We ran r²SCAN on La₄N₂S₃ in Pnnm (at a temperature of 300 K) and found that its median heat-carrier speed in the least thermally conductive direction is 1.4 km s⁻¹ and its median τ of heat-carrying phonons along the direction of lowest κ is 11 ps.